When a free-standing (010) film of 8 cation layers cut from polar orthorhombic (Pca21) ZrO2 (polar axis c, with 2 H2O taken up on each face per 27 Å² cell) is calculated with r2SCAN+rVV10 (remark: not checked against measurements), the mean QTAIM charge of the cations in cation plane 1 from the surface (top and bottom averaged) is 2.69 e, the mean QTAIM charge of the cations in cation plane 2 from the surface (top and bottom averaged) is 2.68 e, the mean QTAIM charge of the cations in cation plane 3 from the surface (top and bottom averaged) is 2.68 e and the mean QTAIM charge of the cations in cation plane 4 from the surface (top and bottom averaged) is 2.68 e. We ran r2SCAN+rVV10 on a free-standing (001) film of 6 cation layers cut from antipolar orthorhombic (Pbca) Hf0.5Zr0.5O2 (indexed on a 10.0 × 5.2 × 5.1 Å cell, Hf and Zr in alternate planes, with 2 H2O taken up on each face per 53 Å² cell) (remark: not checked against measurements) and found that its mean QTAIM charge of the cations in cation plane 1 from the surface (top and bottom averaged) is 2.65 e, its mean QTAIM charge of the cations in cation plane 2 from the surface (top and bottom averaged) is 2.67 e and its mean QTAIM charge of the cations in cation plane 3 from the surface (top and bottom averaged) is 2.67 e.